Computed values

BLYP predicts that monoclinic KYbW₂O₈ has an Yb spin moment of 0.83 μB.